HfZrSe2Te2 [P3m1], neutral H at an interstitial site, 24-atom supercell
functional: DFT (LDA)
density of states within about 0.4 eV of the Fermi level: 0.282 states/eV per atom

paradamite (HZn2AsO5), substitutional Si on the As site, 1-in-4 replacement
functional: r²SCAN+D4
substitution energy: -2.5 eV

NbVO5 (010) surface [Cm], 7.4 Å slab
functional: MACE-MPA-0 (machine-learned potential)
surface energy: 0.4 J/m²

orthorhombic perovskite strontium hafnium oxide [Pnma], substitutional Sc on the Hf site, 1-in-8 replacement
functional: DFT-r2SCAN
net spin moment of the cell: 0.996 μB
largest spin moment on one atom: 0.093 μB

chalcopyrite CuInS2 [I-42d], Mn substituting for Cu, 1 in 8
functional: revPBE
remark: doubtful: it includes the strain energy of another functional's geometry
substitution energy: 0.0 eV

SrAl4, (100) film, about 9 Å thick
functional: PBE+D4
computed band gap: 0.0 eV

Ga4Te3Se [P3m1], P substituting for Te (site 2 of 3), 1 in 12
functional: DFT (LDA)
remark: doubtful
net spin moment of the cell: 0.000 μB
largest spin moment on one atom: 0.000 μB

4H-metallic silver
functional: SCC-DFTB (tight binding)
density of states within about 0.2 eV of the Fermi level: 0.337 states/eV per atom
mean Fermi velocity: 11.56 10⁵ m/s

La4N3H3 (100) surface [P2/m], 6.0 Å slab
functional: DFT-PBEsol
electron affinity: 2.4 eV

Al3PAs2 (100) surface [I-4m2], 6.0 Å slab
functional: DFT-r2SCAN
mean distance to the nearest neighbour: 2.391 Å
distance between the film's outermost nuclei: 4.438 Å
shortest distance between two atoms: 2.335 Å

TaNbW5Mo [R3m]
functional: LAK
density of states within about 0.4 eV of the Fermi level: 0.401 states/eV per atom

Ta2S5 [Pmmn], (010) surface, 15.0 Å film
functional: DFT-PBEsol
work function: 5.4 eV

SnSSe [C2/m]
functional: PBE+D3(BJ)
volume: 24 Å³ per atom

PtCoO2 [R-3m], (11-20) surface, 7.0 Å film
functional: PET-MAD-S 1.6 (machine-learned potential)
surface energy: 2.1 J/m²

2H-barium cobaltate, neutral Ba vacancy, 30-atom host supercell, chemical potentials taken from the elemental phases
functional: DFT-PBEsol
defect formation energy: 7.7 eV

PtAu [P4/mmm]
functional: DFT-PBEsol
remark: doubtful
density of states within about 0.4 eV of the Fermi level: 0.803 states/eV per atom